{"compound": "ordered Ge0.125Si0.875", "space_group": "R-3m, #166", "system": "(10-11) facet", "method": "r²SCAN", "remark": "may be polar", "surface energy [J/m²]": 1.61}